Computed values

crystal; space group; functional; conduction-band effective mass [m0]
NaAlTe2; C2; DFT (LDA); 0.77